| formula | symmetry | method | calculated E_g^SOC [eV] | mass density [g cm⁻³] | energy relative to the most stable decomposition products [meV atom⁻¹] |
|---|---|---|---|---|---|
| HfGe11N16 | Pm | r2SCANh | 3.45 | 5.66 | 44 |